Calculated properties

an O vacancy near the interface of orthorhombic HfO2(100) on amorphous SiO2, 5.7 Å into the orthorhombic HfO2 from interface 2, at a site bonded to 3 Hf by TASK (remark: one site in one model; the same calculation in HSE06 missed its lab check) -> transition level above valence band of orthorhombic HfO2 (+1/0) 3.70 eV, transition level above valence band of orthorhombic HfO2 (0/-2) 4.89 eV